Calculated properties

Calculations on Ag2AlBS4 (space group I-4, #82) with HSE yield a net magnetic moment μ of 0.0 Bohr magnetons per atom.

Calculations on Ca3IrO6 (space group R-3, #148) with r²SCAN yield a volume per atom of 14 Å³ per atom.

With r²SCAN, we obtain for Na2CuAs (space group Cmcm) a high-frequency dielectric constant ε_∞ (r2SCAN) of 9.29.

With r²SCAN, we obtain for Bi4MgTe7(10-14) surface (space group P-3m1, #164) an E_surf of 0.3 J/m2.